First-principles data

| formula | case | functional | remark | result |
|---|---|---|---|---|
| a free-standing (100) film of 8 cation layers cut from tetragonal (P42/nmc) Hf0.5Zr0.5O2 | indexed on a 3.6 × 3.6 × 5.2 Å cell, Hf and Zr in alternate planes, with 1 H2O taken up on each face per 37 Å² cell | one-shot HSE06 on r2SCAN+rVV10 orbitals and geometries | this method missed its lab check; it may have no barrier to the lower form; sensitive to the arrangement of H; only metastable; the k-mesh can miss a band edge | ionization energy from the bulk VBM averaged over both surfaces 7.49 eV |
| m-Hf0.5Zr0.5O2 (001) slab in vacuum (P21/c, 6 cation layers) | Hf and Zr in alternate planes, 2×1 cell, bare, doped with 2 Ga for Hf and 1 O vacancy per 53 Å² cell, dopants in the second cation layer at the face with the lower vacuum level before doping | r2SCAN+rVV10 | not checked against measurements; includes a lasting rearrangement of the host; the k-mesh can miss a band edge | ionization potential, face with the higher vacuum level before doping 7.96 eV; ionisation energy at the face with the lower vacuum level before doping 8.05 eV; electron affinity at the face with the higher vacuum level before doping 4.02 eV; EA of the face with the lower vacuum level before doping 4.10 eV; calculated E_gap (counting any surface states) 3.9 eV |
| Pca2_1 Hf0.5Zr0.5O2 (001) slab in vacuum (6 cation layers) | polar axis c, Hf and Zr in alternate planes, 1×2 cell, with 2 × (OH⁻ added on the positive face and H⁺ added on the negative face), doped with 2 La for Hf and 1 O vacancy per 53 Å² cell, dopants in the middle layers | one-shot HSE06 on r2SCAN+rVV10 orbitals and geometries | not checked against measurements; sensitive to the arrangement of H; the k-mesh can miss a band edge | ionisation potential at the negatively polarised face 7.76 eV; electron affinity χ of the negatively poled surface 2.48 eV |
| a free-standing (010) film of 6 cation layers cut from non-polar orthorhombic (Pbcn) ZrO2 | indexed on a 5.0 × 5.6 × 5.2 Å cell, bare | HSE06 on r2SCAN+rVV10 geometries | this method missed its lab check; the Pbcn crystal isn't quite a minimum; it may have no barrier to the lower form; only metastable; the k-mesh can miss a band edge | ionization energy from the bulk VBM averaged over both surfaces 5.81 eV |
| a free-standing (-111) film of 6 cation layers cut from monoclinic (P21/c) Hf0.5Zr0.5O2 | Hf and Zr in alternate planes, bare, doped with 1 Ce for Hf per 44 Å² cell, dopants in the middle layers | one-shot HSE06 on r2SCAN+rVV10 orbitals and geometries | not checked against measurements; the k-mesh can miss a band edge | ionisation energy I measured to the upper of the slab's two vacuum levels 7.57 eV; E_vac − E_VBM at the surface with the lower E_vac 7.47 eV; electron affinity of the surface with the higher vacuum level 3.11 eV; depth of the conduction band minimum below the lower of the two surface vacuum levels 3.01 eV; calculated E_gap (counting any surface states) 4.5 eV |
| m-ZrO2 (-111) slab in vacuum (P21/c, 6 cation layers) | bare, doped with 2 In for Zr and 1 O vacancy per 44 Å² cell, dopants in the middle layers | one-shot HSE06 on r2SCAN+rVV10 orbitals and geometries | not checked against measurements; the k-mesh can miss a band edge | ionisation energy I measured to the upper of the slab's two vacuum levels 7.59 eV; E_vac − E_VBM at the surface with the lower E_vac 7.47 eV; electron affinity of the surface with the higher vacuum level 3.13 eV; depth of the conduction band minimum below the lower of the two surface vacuum levels 3.01 eV; calculated E_gap (counting any surface states) 4.5 eV |
| m-ZrO2 (001) slab in vacuum (P21/c, 6 cation layers) | 2×1 cell, bare, doped with 1 Sn for Zr per 54 Å² cell, dopants in the middle layers | one-shot HSE06 on r2SCAN+rVV10 orbitals and geometries | not checked against measurements; the k-mesh can miss a band edge | ionisation energy I measured to the upper of the slab's two vacuum levels 8.91 eV; E_vac − E_VBM at the surface with the lower E_vac 8.71 eV; electron affinity of the surface with the higher vacuum level 3.72 eV; depth of the conduction band minimum below the lower of the two surface vacuum levels 3.52 eV; calculated E_gap (counting any surface states) 5.2 eV |
| a free-standing (101) film of 6 cation layers cut from tetragonal (P42/nmc) ZrO2 | indexed on a 3.6 × 3.6 × 5.2 Å cell, 1×2 cell, bare, doped with 1 Si for Zr per 91 Å² cell, dopants in the second cation layer | r2SCAN+rVV10 | not checked against measurements; the k-mesh can miss a band edge | ionization potential (IP) at the face nearest the dopants 7.17 eV; VBM depth below the far-side vacuum level 7.09 eV; depth of the conduction band minimum below the vacuum level of the face near the dopants 2.91 eV; electron affinity E_ea of the film face away from the dopants 2.83 eV; calculated E_gap (counting any surface states) 4.3 eV |